With r2SCAN on HSE06 geometries, we obtain for a Co interstitial defect next to a B substitutional in Si (charge 0, spin 1, about C3v symmetry, nucleus: Si with 4 Si at 2.36 to 2.39 Å and 1 Co at 2.79 Å, 2.79 Å from the atom with the most spin, mean of 3 alike) an integrated spin magnetization in the atom's Voronoi volume of 0.002 electrons.